When a Cl atom (in Cl3Hf; bonded to Hf) of the adsorbed product of the step HfCl4 → HfCl3* + Cl* on clean (111)-oriented Cu$_2$O surface (θ = 0.81 nm⁻²) is calculated with HSE06 ΔSCF on r2SCAN+rVV10 geometries (remark: its lab check passed, but had no case like this; another termination may be more stable; the surface is metastable, as it has a lower form; the product may have lower forms; less sure, as electrons probably drifted into a level that the hole pulls down), the chlorine 2p3/2 ionisation energy referred to the adsorbate-free surface's vacuum level after calibration against a single measured line is 203.54 eV.
We ran r2SCAN ΔSCF on r2SCAN+rVV10 geometries on a Cl atom (in AlCl2; bonded to Al; one of 2 alike) of reacted AlMeCl2 (split into AlCl2 (on Si) and CH3 (on Si)) on bare Si(100) p(2×2) surface with tilted dimers (θ = 0.85 nm⁻²) (remark: its lab check passed, but had no case like this; other products may be lower) and found that its chlorine 2p3/2 ionisation energy referred to the adsorbate-free surface's vacuum level after calibration against a single measured line is 204.58 eV.